Simulation summary

Task: estimate the GFN1-xTB (tight binding) result for ordered AlAs0.875P0.125 (space group Pmm2).
Answer: Voigt–Reuss–Hill shear modulus 28.74 GPa, aggregate Young's modulus Y (VRH) 75.62 GPa, Poisson's ratio νH in the Hill approximation 0.316, empirically estimated Vickers hardness 4.340 GPa, aggregate compressional wave velocity VP 5.366 km/s and polycrystalline transverse sound velocity 2.785 km/s

Q: What does LDA give for Ti3Mo3Al2C4 (space group P-3m1) (remark: doubtful: it includes the strain energy of another functional's geometry)?
A: The E_form is -0.58 eV per atom.

Q: What does PBE+D3(BJ) give for spinel MgLu2S4 (+3.6% biaxial strain in (001), no Poisson relaxation)?
A: The calculated E_gap is 1.80 eV.

Q: What does PBEsol give for TiCr3Al2C2 (space group P3m1)?
A: The cell length a is 2.869 Å, the lattice parameter c is 12.84 Å, the volumetric mass density is 5.114 g/cc and the mean distance to the closest neighbouring atom is 2.139 Å.

Q: What does PBE give for ordered GaP0.4As0.4Sb0.2 (space group R3m) (in the unit cell of In5P2As2Sb)?
A: The mean distance to the closest neighbouring atom is 2.622 Å and the average distance from the Ga site to its 4 nearest neighbors is 2.681 Å.

Task: estimate the PBEsol result for ordered Mg0.5Zn0.5SnO3 (space group R3) (remark: doubtful: it includes the strain energy of another functional's geometry).
Answer: E_form -1.91 eV per atom

Q: What does PBEsol give for SnGe3O8 (space group P2) (+2% uniaxial strain along [001])?
A: The electron effective mass m* is 0.19 m₀.

Task: estimate the GW (G₀W₀@PBE) result for cubic rubidium germanium triiodide.
Answer: calculated E_gap 1.06 eV

Q: What does PBE+D3(BJ) give for Nb3VSe4Te4 (space group P3m1) (+3% biaxial strain parallel to (10-10))?
A: The maximum spin magnetic moment on a single atom is 0.830 μ_B, the total energy per atom referenced to zero strain is 10.34 meV/atom and the average of the two in-plane principal stresses (tension taken as positive) is 2.398 GPa.

Q: What does LDA give for GeSc4Te7 (space group P-3m1)?
A: The electron effective mass m* is 0.60 m₀.

Task: estimate the vdW-DF-C09 result for TiMo2ReS8 (space group Imm2) (-0.5% strain applied along the [100] axis).
Answer: mean density of states in a window of roughly ±0.4 eV centred on EF 0.188 states/eV per atom, total energy per atom referenced to zero strain 0.294 meV/atom and stress along the uniaxial loading direction (positive for tension) -1.055 GPa

Task: estimate the LDA result for GdOBr (space group P4/nmm) (-1% biaxial strain in the (001) plane).
Answer: magnetization M 2.33 μ_B/atom